Q: What does r²SCAN+U+rVV10 give for orthorhombic Br6 K1 Rb2 Ti1 [Pmmn]?
A: The mean Bader basin volume (Rb) is 30.2 Å³, the mean Bader basin volume (K) is 20.6 Å³, the mean Bader basin volume (Ti) is 10.2 Å³ and the mean Bader basin volume (Br) is 40.7 Å³.

Task: estimate the r²SCAN+rVV10 result for C15H10ClN3O5 [P-1].
Answer: mean Bader basin volume (C) 9.4 Å³, mean Bader basin volume (H) 5.6 Å³, mean Bader basin volume (O) 15.6 Å³, mean Bader basin volume (N) 11.6 Å³ and mean Bader basin volume (Cl) 28.5 Å³

Q: What does DFT-r2SCAN give for LiTbCu2P2 [P-3m1]?
A: The mean Bader basin volume (Li) is 3.1 Å³, the mean Bader basin volume (Tb) is 16.1 Å³, the mean Bader basin volume (Cu) is 13.6 Å³ and the mean Bader basin volume (P) is 21.8 Å³.

Task: estimate the r²SCAN+rVV10 result for Tl3CmCl6 [P21/c].
Answer: mean Bader basin volume (Tl) 31.3 Å³, mean Bader basin volume (Cm) 19.0 Å³ and mean Bader basin volume (Cl) 32.8 Å³